Task: estimate the DFT-r2SCAN result for the (110) surface plane of Pd₂AgGa in No. 123 (film thickness 6.2 Å).
Answer: work function 4.52 eV